DFT results

r2SCAN meta-GGA predicts that SrIrSn3 (I4mm) has a mean Bader charge (Sr) of 1.41 e, a mean Bader charge (Ir) of -1.42 e and a mean Bader charge (Sn) of 0.00 e. r2SCAN meta-GGA predicts that Ba3Pd7Ga2 (R-3m) has a mean Bader charge (Ba) of 1.20 e, a mean Bader charge (Pd) of -0.63 e and a mean Bader charge (Ga) of 0.41 e. r2SCAN meta-GGA gives MgTiAu2 (Fm-3m) a mean Bader charge (Mg) of 1.62 e, a mean Bader charge (Ti) of 1.52 e and a mean Bader charge (Au) of -1.57 e. r2SCAN+U gives CoBiF5 (No. 15) a mean Bader charge (Bi) of 2.30 e, a mean Bader charge (Co) of 1.57 e and a mean Bader charge (F) of -0.77 e.